Computed values

Crystal; Method; Remark; Segregation energy from its most stable site in bulk Ir (negative if bound) [eV]
Ru diffusion along the Ir Σ5(001) twist GB (fcc); DFT (r2SCAN); "this method missed its lab check; not relaxed in its magnetic state"; -0.05